Calculated properties

We ran LAK on r2SCAN geometries on a Ga atom (bonded to 4 O at 1.81 to 1.85 Å) (the higher in coupling of 2 such) in amorphous InGaZnO4 of low density (5.24 g/cm³) (defect-free, quenched sample 8) (remark: such values missed their lab check; a learned potential made the glass) and found that its ⁷¹Ga quadrupole coupling constant (C_Q) is 12.8 MHz. We ran LAK on r2SCAN geometries on a Ga atom (bonded to 5 O at 1.84 to 2.09 Å) in amorphous 1:2:1 indium-gallium-zinc oxide (undefected host, quenched structure no. 1) (remark: such values missed their lab check; a learned potential made the glass) and found that its ⁷¹Ga quadrupole coupling constant (C_Q) is -11.5 MHz. When a Ga atom (bonded to 5 O; 3.67 Å from the defect) at interstitial H (charge -1; as a hydroxyl; nearest metals Ga at 2.4 Å, Ga at 2.5 Å, Ga at 2.9 Å, In at 3.1 Å and Ga at 3.3 Å) in amorphous 1:4:1 indium-gallium-zinc oxide is calculated with r2SCAN (remark: such values missed their lab check; a learned potential made the glass; metals trap two of the electrons, and in HSE06 such forms are almost never as stable as charge +1), the ⁷¹Ga quadrupole coupling constant (C_Q) is 14.6 MHz and the electric-field-gradient (EFG) asymmetry η is 0.27. We ran LAK on r2SCAN geometries on a Ga atom (bonded to 6 O; 2.50 Å from the defect) at interstitial H (charge +1; as a hydroxyl; nearest metals Ga at 2.4 Å, Ga at 2.5 Å, Ga at 2.6 Å, Ga at 2.6 Å and Ga at 2.7 Å) in glassy Ga2O3 (remark: such values missed their lab check; a learned potential made the glass) and found that its ⁷¹Ga quadrupole coupling constant (C_Q) is 9.1 MHz.